orthorhombic Sc2ClF5 (Amm2) by r²SCAN+rVV10 => shear modulus 17 GPa, Young's modulus 42 GPa